Calculated properties

When intact adsorbed aniline on amorphous HfO₂ with a surface OH density of 6.7 nm⁻² (coverage 0.84 per nm²) is calculated with r²SCAN on r²SCAN+rVV10 geometries (remark: one small patch, and a learned potential made the glass), the ΔE_vac relative to the adsorbate-free surface is -0.46 eV.
We ran ωB97M-V/SMD//B3LYP-D4 on the aqueous oxidation of the Si-Si bond of SiF3-Si(SiH3)3 (a cluster model of silicon) by HO2⁻ (3 further explicit waters, etchant at 1 mol/L, multistep oxidation) (remark: this method missed its lab check) and found that its in vacuo electronic energy contribution to the free energy of activation at 25 °C is 8.8 kJ/mol, its ΔΔG‡_solv (continuum model, 25 °C) is 36.6 kJ/mol, its ΔZPE‡ at 25 °C is -7.3 kJ/mol, its thermal correction to ΔH‡ at 25 °C (ZPE not included) is 1.1 kJ/mol and its activation entropy term −TΔS‡ at 25 °C is -3.4 kJ/mol.
When D019 MoIr₃ is calculated with r²SCAN + Boltzmann transport (remark: this method missed its lab check), the EMFP at 295 K, ∥ a (ρλ product / phonon-limited resistivity) is 6.46 nm, the electron mean free path in the c direction at 295 K, as the ρλ product over the electron-phonon resistivity is 5.89 nm, the a-axis electron mean free path at 295 K (current-weighted average) is 7.52 nm and the current-weighted electron mean free path along the c axis at 295 K is 7.31 nm.
We ran ωB97M-V on a saddle from the learned potential OrbMol-v2 on the gas-phase oxidative addition RhCl3 + HI → RhHCl3I (remark: not checked against measurements; DFT didn't confirm this saddle; a ground state's spin is unsure) and found that its transition-state electronic energy relative to the separated reactants (triplet path) is 25.0 kJ/mol.
We ran DFT-r2SCAN on a Zn atom (bonded to 4 O; to 5 O without the defect; 2.38 Å from the defect) at an O vacancy (charge 0; the missing O was bonded to 1 In, 1 Ga and 2 Zn; nearest metals In at 1.7 Å, Ga at 1.7 Å, Zn at 2.4 Å, Zn at 2.8 Å and In at 3.6 Å) in amorphous InGaZnO4 (remark: such values missed their lab check; a learned potential made the glass) and found that its ⁶⁷Zn NMR quadrupolar coupling parameter C_Q is 25.0 MHz and its electric field gradient asymmetry parameter is 0.54.
We ran r²SCAN+rVV10 on the etch step (*O)3SiF + CF4(g) → (*O)2SiF2 + *OCF3 (CF4 breaking the Si-O back bond) on amorphous SiO₂ surface with a coverage of 4.1 OH/nm² (at the Si that starts bonded to F at 1.56, O at 1.61, O at 1.62 and O at 1.63 Å, whose 1.63 Å bond breaks, 1.45 nm² cell) (remark: one patch of a glass that a learned potential made; one site of one small amorphous model; the surface is metastable, as it has a lower form) and found that its ZPE(TS) − ZPE(adsorbed reactant) is -0.01 eV, its ZPE correction to the transition-state energy relative to the separated reactants is 0.00 eV, its ΔZPE for reactant adsorption is 0.01 eV and its zero-point vibrational energy (ZPVE) contribution to the reaction energy from isolated reactants to product is 0.01 eV.
We ran r²SCAN-D4//rev-vdW-DF2 on SiH₄(s) (molecular crystal, space group P212121, 4 formula units per primitive cell, hypothetical packing copied from the Ge analogue) (remark: the same calculation in rev-vdW-DF2 missed its lab check on differences between like compounds; melting and decomposition are ignored; the crystal has an imaginary mode) and found that its common logarithm of the equilibrium vapor pressure in Pa at -175 °C is 3.5, its common logarithm of the equilibrium vapor pressure in Pa at -125 °C is 6.2, its common logarithm of the equilibrium vapor pressure in Pa at 25 °C is 8.6 and its temperature for a sublimation pressure of 1 Torr is 84 K.
Experimentally, Al4C3 (R-3m) has a formation enthalpy of -208.8 kJ/mol (298 K). We ran optB88-vdW//rev-vdW-DF2 on rhombohedral Al₄C₃ (R-3m) (remark: not checked against measurements) and found that its E_form is -0.25 eV atom⁻¹.
When a free-standing (110)-oriented anatase TiO₂ film (I41/amd, 10 cation layers thick) (bare) is calculated with r²SCAN+rVV10 (remark: not checked against measurements; the k-mesh can miss a band edge), the EA (bulk band edge, mean of both faces) is 4.74 eV.
We ran RPBE on r²SCAN+rVV10 geometries on Zr adatom on free-standing 1L 1H-MoS₂ with a MoS6 nanopore (one Mo and all six S bonded to it absent) (remark: the same calculation in r2SCAN+rVV10 missed its lab check; the saddle is unconfirmed; may not be converged; the empty opening is metastable) and found that its relative energy of the permeation transition state (reference: isolated atom) is -7.90 eV and its ΔETS for passing through the sheet (ref. adatom on pristine sheet) is -5.37 eV.
We ran LAK with a full core hole on r²SCAN geometries on an O atom (neighbours Ga at 1.96 Å (which has 5 O), Zn at 1.97 Å (4 O), Zn at 1.98 Å (5 O), Zn at 2.06 Å (4 O); 3.55 Å from the defect) at an O vacancy (charge 0; the missing O was bonded to 1 In, 1 Ga and 2 Zn; nearest metals Ga at 1.4 Å, Zn at 1.4 Å, In at 2.5 Å, Zn at 2.7 Å and Zn at 3.4 Å) in a-In–Ga–Zn–O with cation ratio In:Ga:Zn = 1:3:2 (1 eV broadening, energy scale calibrated to ZnO's measured peak) (remark: such values missed their lab check; a learned potential made the glass) and found that its O K-edge absorption onset at a cross section of 0.25 Mb is 532.11 eV, its absorption-weighted mean photon energy ⟨E⟩ at the O K edge from 528 to 548 eV is 538.92 eV, its oxygen K-edge absorption peak energy (1st of 2 peaks) is 535.2 eV and its hν at the 2nd of 2 O K-edge absorption maxima is 540.3 eV.
We ran ωB97X-D3(BJ) on gaseous IrCp(CO)(OH2)⁻ (doublet, in loosely held pieces, anion of: aqua(carbonyl)(cyclopentadienyl)iridium) and found that its Hirshfeld partial charge on iridium is -0.11 e and its net Hirshfeld spin population at the Ir site is 0.70.
We ran r²SCAN+rVV10 on one gold atom on an unsupported, defect-free monolayer of 1T-ZrS₂ (where it lands) (remark: this method missed its lab check) and found that its out-of-plane distance from the centre plane of the sheet is 1.99 Å.
When the reaction CH2NH* → CH2* + NH* on Co(0001) is calculated with harmonic transition-state theory on r²SCAN+rVV10//rev-vdW-DF2 (remark: the same calculation in rev-vdW-DF2 missed its lab check on barriers), the log₁₀ of the forward rate constant kf (s⁻¹) at 200 °C is 4.6, the log₁₀ of the forward rate constant kf (s⁻¹) at 300 °C is 6.1, the log₁₀ of the forward rate constant kf (s⁻¹) at 400 °C is 7.2, the log10 of the reverse rate constant in s⁻¹ at 300 °C, per site at unit coverages is 4.0 and the log10 of the reactive sticking probability at 300 °C is 0.0.
When WOBr(a) → WO(a) + Br(a) on the W(110) facet is calculated with r²SCAN+rVV10//rev-vdW-DF2 (remark: the same calculation in rev-vdW-DF2 missed its lab check), the activation energy from the adsorbed reactant is 0.58 eV.
When gaseous ZnEt(OtBu) (name: (tert-butoxo)(ethyl)zinc) is calculated with PBE0-D3(BJ)//ωB97X-D3(BJ) (remark: not checked against measurements), the vertical ionisation energy (VIE) is 8.85 eV and the adiabatic IE is 8.46 eV.